1. Ga3Sr5 (I4/mcm, #140): DFT-r2SCAN net magnetic moment 0.07 μB/atom
2. Ni2SbTe (10-10) (P-6m2, #187): the study of adsorption in BEEF-vdW (on RPBE's structures) spread of the adsorption energy of CO over BEEF-vdW's ensemble 0.15 eV
3. Zn16Se15Br (021) (Cm, #8): DFT-PBEsol surface energy 0.32 J/m2
4. Hf3Ta2Ge3 (P63/mcm): DFT-r2SCAN elongation of the equilibrium shape 1.01, flatness of the equilibrium shape 1, share of the equilibrium shape on its main form of face 41.9 %, mean surface energy of the equilibrium shape 2.07 J/m², formation energy of a 5 nm particle -0.369 eV per atom, sphericity of the equilibrium shape 0.95